According to SevenNet-0 (machine-learned potential), Ta2WCo [Fm-3m] has a bulk elastic modulus of 243 GPa.